Within G0W0 with the Bethe-Salpeter equation (from r2SCAN), Na2ZrWN4 (space group I-4) (remark: estimated for the indirect exciton, with the direct one at 3.49 eV) is found to have a calculated G0W0+BSE optical gap of 3.39 eV.
Cs2HBr (space group R-3m) was studied in G0W0 with the Bethe-Salpeter equation (from r2SCAN) (remark: estimated for the indirect exciton, with the direct one at 4.63 eV), where its calculated G0W0+BSE optical gap equals 4.47 eV.